Calculated properties

Ge2NiPt5Si2 (space group #8)
functional: SevenNet-l3i5 (machine-learned potential)
remark: without LO-TO splitting
ω_max(Γ): 391 cm⁻¹

AuCoSn2 (space group #156)
functional: DFT (r2SCAN)
density: 10.54 g/cm3
mean NN distance: 2.597 Å
lattice constant a: 4.106 Å
c: 15.98 Å
average Co-site bond length (8 nearest neighbors): 2.605 Å

AlN3Sc2 (space group #71), (001) plane strained biaxially by -0.5%
functional: DFT (PBE)
directionally averaged hole effective mass (harmonic mean): 0.393 m_0

ordered Hf0.5Ti0.5O2 (space group #166)
functional: rVV10
electron effective mass m*: 1.02 m_0

In2GaN3 (space group P3m1)
functional: DFT (PBEsol)
remark: doubtful: the gap is so narrow that the bands may be crossed or inverted
calculated band gap E_g: 0.0 eV

HfSSe (space group #12), +2.25% shear deformation between [010] and [001]
functional: optB88-vdW
calculated E_g^dir: 0.694 eV

CaCu5-type LaNi5, pressure: 16 GPa
functional: vdW-DF
remark: doubtful: the smearing may have much effect on the result
near-E_F spin polarization: -2.43 %
largest local magnetic moment (spin contribution): 0.056 Bohr magnetons

delta-TiH2 (space group Fm-3m), +1.2% uniaxial strain along [111]
functional: DFT (LDA)
density of states within about 0.2 eV of the Fermi energy: 0.559 states/eV per atom
average Fermi velocity: 1.865 10⁵ m/s
energy relative to the unstrained structure: -0.292 meV atom⁻¹
uniaxial stress (+ tensile, − compressive): -0.492 GPa

γ-MoC (space group P-6m2), at 3 GPa
functional: DFT (PBE)
ab-plane ρ × λ: 15.48 10⁻¹⁶ Ω m²
product of resistivity and electron mean free path along the c direction: 18.90 10⁻¹⁶ Ω m²

ordered Cd0.5Mg0.5BrI (space group #25)
functional: DFT (LDA)
calculated E_g^dir: 2.126 eV

fcc Ni, starting from orthorhombic Fmmm
functional: ADP (force field)
Hill shear modulus: 85.37 GPa
aggregate Young's modulus Y (VRH): 221.3 GPa
second-order elastic constant C11: 242.1 GPa
second-order elastic constant C12: 150.7 GPa
second-order elastic constant C44: 129.5 GPa
energy relative to fcc: 0.00 meV atom⁻¹
experiment: shear modulus 76 GPa (typical value), Young's modulus 206 GPa (fcc), C11 250 GPa (298 K), C12 150 GPa (fcc, single crystal), C44 125 GPa (fcc)

BiSbTe3, atomically thin sheet, biaxially strained in plane by +3%
functional: DFT (PBEsol)
remark: doubtful
directionally averaged hole effective mass (harmonic mean): 0.343 m_0

Co2Fe3 (space group #69), (001) plane strained biaxially by +1.5%
functional: PET-OMat-S (machine-learned potential)
energy relative to the unstrained structure: 4.649 meV atom⁻¹
average in-plane stress (tensile positive): 4.251 GPa

AgCrHfS4 (space group #10)
functional: DFT (PBE)
largest local magnetic moment (spin contribution): 2.632 Bohr magnetons

H7ReSr3 (space group #194)
functional: DFT (PBEsol)
calculated E_g^dir: 0.906 eV

Au2Mg (space group #139)
functional: DFT (r2SCAN)
density of states within about 0.2 eV of the Fermi energy: 0.297 states/eV per atom
average Fermi velocity: 11.53 10⁵ m/s